Simulation summary

formula  symmetry  system  method  V/N [Å³/atom]
cubic La3RuSn  Pm-3m  at a pressure of 1 GPa  DFT-PBEsol  30.4